First-principles data

Within r2SCAN meta-GGA, Sr2Se7O16 (P1, triclinic) is found to have a compression modulus of 13 GPa. Within r2SCAN meta-GGA, RbIrTaO6 (Imm2) is found to have a compression modulus of 114 GPa. Mo2Al2GeSi (P4mm, tetragonal) was studied in r2SCAN meta-GGA, where its compression modulus equals 173 GPa. Within r2SCAN meta-GGA, Ag2ZnGeTe4 (I-4, tetragonal) is found to have a compression modulus of 46 GPa. KCaCu2Sb2 (P-3m1) was studied in r2SCAN+rVV10, where its compression modulus equals 44 GPa. Hf2Zr3B10 (P6/mmm) was studied in r2SCAN meta-GGA, where its compression modulus equals 249 GPa. NbAlB4 (P6/mmm, hexagonal) was studied in GGA-PBEsol, where its compression modulus equals 232 GPa. Within r2SCAN+U, NaYVWO6 (P21, monoclinic) is found to have a compression modulus of 148 GPa.